Simulation summary

| Compound | System | Functional | Remark | Result |
|---|---|---|---|---|
| gaseous CH2FCN⁻ | doublet, much stretched, anion of: fluoroacetonitrile | ωB97X-D3(BJ) | - | smallest C–F separation 2.167 Å; smallest C–H separation 1.077 Å; C–C distance 1.392 Å; smallest C–N separation 1.167 Å |
| gaseous CF3OO⁺ | triplet, in loosely held pieces, cation of: trifluoromethylperoxyl radical | ωB97X-D3(BJ) | - | smallest C–F separation 1.238 Å; smallest C–O separation 2.462 Å; O–O distance 1.195 Å |
| gaseous CH2FCF3⁻ | doublet, much stretched, anion of: 1,1,1,2-tetrafluoroethane | ωB97X-D3(BJ) | the ion is at best metastable | smallest C–F separation 1.354 Å; smallest C–H separation 1.076 Å; C–C distance 1.451 Å |